* Ga4As3 [R-3m]: PET-OMat-S (machine-learned potential) ΔH_f 0.0 eV per atom